Computed values

compound, symmetry, case, functional, result
CuS, P6_3mc, +2.4% biaxial strain in the (0001) plane, r²SCAN+D3(BJ)-ATM, N(E) within ~0.4 eV of EF 0.790 states/eV per atom; energy difference ΔE with respect to the unstrained lattice 7.749 meV per atom; average in-plane stress (tensile positive) 2.939 GPa
Sc2RuCo, Fm-3m, -, vdW-DF-C09, formation energy -0.50 eV/atom